Simulation summary

transition-state theory on HSE06-D3(BJ)//r2SCAN+rVV10 predicts that the reaction O-H* + HfCl4 → O-HfCl3* + HCl at a full inhibitor layer of benzoic acid (bound by PhCOOH + OH* → C7H5O2* + H2O; 5.0 per nm²), less one molecule per cell, on a-HfO2 slab with 6.7 surface OH per nm² (1.19 nm² supercell, gas pressure 10 Pa) (remark: not checked against measurements; a higher saddle may lie on the way; a surface atom is drawn up, over an unknown barrier; an unconfirmed saddle; one patch of a glass that a learned potential made; the inhibitors move aside, over an unknown barrier; with estimated vibrations) has a log10 of the net rate per site in s⁻¹ at 150 °C, ignoring competing reactions of -2.8, a log10 of the net rate per site in s⁻¹ at 250 °C, ignoring competing reactions of -2.4 and a log10 of the net rate per site in s⁻¹ at 350 °C, ignoring competing reactions of -2.0. transition-state theory on optB88-vdW//r2SCAN+rVV10 predicts that the reaction Mo(CO)6 → Mo(CO)5* + CO* at a full inhibitor layer of butanal (bound by butanal → C4H7O* + ½ H2; 5.6 per nm²), less one molecule per cell, on bare TiN(100) (1.78 nm² cell, gas at 10 Pa) (remark: not checked against measurements; other bonds change too; the inhibitors move aside, over an unknown barrier; the product can fall back, so it assumes a further step that takes 1 s; with estimated vibrations) has a log10 of the net rate per site in s⁻¹ at 150 °C, ignoring competing reactions of -21.3, a log10 of the net rate per site in s⁻¹ at 250 °C, ignoring competing reactions of -20.2 and a log10 of the net rate per site in s⁻¹ at 350 °C, ignoring competing reactions of -19.5. transition-state theory on HSE06-D3(BJ)//r2SCAN+rVV10 predicts that the reaction O-H* + HfCl4 → O-HfCl3* + HCl at a full inhibitor layer of (dimethylamino)dimethyl(3,3,3-trifluoropropyl)silane (bound by SiMe2(C2H4CF3)(NMe2) + H* → SiC5H10F3* + C2H7N; 2.1 per nm²) on a-SiO2 slab with 4.1 surface OH per nm² (1.45 nm² supercell, gas pressure 10 Pa) (remark: not checked against measurements; one patch of a glass that a learned potential made; the slab has a lower form; with estimated vibrations) has a log10 of the net rate per site in s⁻¹ at 150 °C, ignoring competing reactions of -3.4, a log10 of the net rate per site in s⁻¹ at 250 °C, ignoring competing reactions of -2.8 and a log10 of the net rate per site in s⁻¹ at 350 °C, ignoring competing reactions of -2.4. transition-state theory on rev-vdW-DF2//r2SCAN+rVV10 predicts that the reaction SiH3(NSi2H6) → SiH2(NSi2H6)* + H* at a full inhibitor layer of aniline (bound by aniline → C6H6N* + ½ H2; 2.7 per nm²), less one molecule per cell, on bare W(110) (1.48 nm² cell, gas at 10 Pa) (remark: not checked against measurements; from a constrained structure, not a true saddle; with estimated vibrations) has a log10 of the net rate per site in s⁻¹ at 150 °C, ignoring competing reactions of 4.4, a log10 of the net rate per site in s⁻¹ at 250 °C, ignoring competing reactions of 4.3 and a log10 of the net rate per site in s⁻¹ at 350 °C, ignoring competing reactions of 4.3. transition-state theory on optB88-vdW//r2SCAN+rVV10 gives the reaction C11H19O2* + H2O → Hthd + OH* at a full inhibitor layer of 2,2,6,6-tetramethyl-3,5-heptanedione (enol) (bound by Hthd → C11H19O2* + ½ H2; 1.9 per nm²) on Ru(0001) (clean surface) (1.57 nm² supercell, gas pressure 10 Pa) (remark: r2SCAN+rVV10 missed its lab check on layers' densities and losses; the loss may only thin the layer; the reference surface relaxed to a lower form) a log10 of the net rate per site in s⁻¹ at 150 °C, ignoring competing reactions of 1.1, a log10 of the net rate per site in s⁻¹ at 250 °C, ignoring competing reactions of 3.7, a log10 of the net rate per site in s⁻¹ at 350 °C, ignoring competing reactions of 4.3 and a log10 of the net rate per site in s⁻¹ at 450 °C, ignoring competing reactions of 4.5. transition-state theory on r2SCAN+rVV10 predicts that the reaction HfCl4 → HfCl3* + Cl* at a full inhibitor layer of butylamine (bound by BuNH2 → C4H10N* + ½ H2; 6.1 per nm²) on Cu(111) (clean surface) (1.48 nm² supercell, gas pressure 10 Pa) (remark: not checked against measurements; a product has no bond to the surface, and might desorb; an inhibitor lifts off the surface, over an unknown barrier; from a constrained structure, not a true saddle; includes a rearrangement of the surface; the inhibitors move aside, over an unknown barrier; the top may be a constrained point on the way into the layer; with estimated vibrations) has a log10 of the net rate per site in s⁻¹ at 150 °C, ignoring competing reactions of -7.1, a log10 of the net rate per site in s⁻¹ at 250 °C, ignoring competing reactions of -5.8 and a log10 of the net rate per site in s⁻¹ at 350 °C, ignoring competing reactions of -5.0.